We ran PET-OMat-S (machine-learned potential) on La substituting for Ba (site 1 of 2) in Ba3ScRu2O9 [P-3m1] (1 in 6) and found that its ΔE_sub is -1.8 eV.
We ran HSE06 on Pt-site Mo (MoPt) in fluorite-type PtAl2 [Fm-3m, cubic] (1 out of 16) and found that its ΔE_sub is 5.0 eV.
When Sc-site Bi (Bi_Sc) in scheelite ScVO4 (1 out of 8) is calculated with r2SCAN, the ΔE_sub is 6.5 eV.
When P-site As (AsP) (site 3 of 4) in ordered In0.125Ga0.875P [Amm2, orthorhombic] (1 out of 16) is calculated with PET-OMat-S (machine-learned potential), the ΔE_sub is 0.2 eV.
When Hf-site Zr (ZrHf) (6-fold site) in Hf5Si4 [P4_12_12, tetragonal] (1 out of 20) is calculated with PET-MAD-S 1.6 (machine-learned potential), the ΔE_sub is -0.1 eV.
When P-site Sn (SnP) (4-fold site) in LiP [P2_1/c, monoclinic] (1 out of 32) is calculated with r2SCAN, the ΔE_sub is 1.5 eV.
We ran r2SCAN+D3(BJ)-ATM+SOC on Ca-site Ta (TaCa) in ordered Sr0.5Ca0.5RhGe [P4mm, tetragonal] (1 out of 4) and found that its ΔE_sub is 2.1 eV.
We ran PBEsol on Mo-site Ta (TaMo) in MoP2 [Cmc2_1, orthorhombic] (1 out of 12) and found that its ΔE_sub is 0.0 eV.
We ran HSE06 on Sc-site La (LaSc) in ScRuNiZn [F-43m, cubic] (1 out of 8) and found that its ΔE_sub is 1.7 eV.
We ran PBEsol on Sn-site As (AsSn) (site 2 of 3) in Pd5Sn7 [I4mm, tetragonal] (1 out of 21) and found that its ΔE_sub is 0.5 eV.
When Sc-site Ta (TaSc) (next to 2 Hf, 9 Sc and 1 Zr) in Sc8Hf2Zr [P-1, triclinic] (1 out of 24) is calculated with SOGGA11 (remark: doubtful: it includes the strain energy of another functional's geometry), the ΔE_sub is 0.5 eV.
When In-site Pb (PbIn) in Zr2AgIn [I4/mmm, tetragonal] (1 out of 8) is calculated with mBEEF (remark: doubtful: it includes the strain energy of another functional's geometry), the ΔE_sub is 0.1 eV.
When V substituting for Ta in A15 Ta3Au [Pm-3n] (1 in 24) is calculated with MACE-MPA-0 (machine-learned potential), the ΔE_sub is -0.1 eV.
We ran r2SCAN on Hg-site In (InHg) in HgSbTeI [Cm, monoclinic] (1 out of 6) (remark: doubtful) and found that its ΔE_sub is 0.3 eV.
When C-site O (OC) (5-fold site) in Ti2Al2Hf2C5 [R-3m, rhombohedral] (1 out of 15) is calculated with HSE06, the ΔE_sub is -3.7 eV.
When S-site P (PS) (next to 2 Co, 1 Cr and 1 Mg) in MgCoCrS4 [Imma, orthorhombic] (1 out of 16) is calculated with WC (remark: doubtful: it includes the strain energy of another functional's geometry), the ΔE_sub is 1.7 eV.
When Cr-site Al (AlCr) (4-fold site) in Cr23C6 [Fm-3m, cubic] (1 out of 23) is calculated with PBEsol, the ΔE_sub is 0.1 eV.
We ran HSE06 on Si-site Zn (ZnSi) in TiSi2 [P3_212, trigonal] (1 out of 18) and found that its ΔE_sub is 1.6 eV.
When Ta substituting for Hf in Hf2Co3NiSi4 [P-4m2] (1 in 8) is calculated with MACE-MPA-0 (machine-learned potential), the ΔE_sub is 1.4 eV.
When Ga-site Cd (CdGa) (site 2 of 2) in ordered In0.4Ga0.6Sb [F222, orthorhombic] (1 out of 9) is calculated with MACE-MPA-0+D3(BJ) (machine-learned potential), the ΔE_sub is 0.4 eV.
We ran rev-vdW-DF2 on O-site S (S_O) (next to 1 P) in Y2VPO8 [I-4m2, tetragonal] (1 out of 24) (remark: doubtful: it includes the strain energy of another functional's geometry) and found that its ΔE_sub is 4.2 eV.
We ran PBEsol on La substituting for Ca in Ca2Pt3CuGa4 [P-4m2] (1 in 8) and found that its ΔE_sub is -0.6 eV.
We ran PBEsol on N substituting for S (site 2 of 2) in BaHf4S8 [R-3m] (1 in 16) and found that its ΔE_sub is 0.1 eV.
When Pd substituting for Rh in BaRhSbO6 [P312] (1 in 6) is calculated with r2SCAN, the ΔE_sub is 1.3 eV.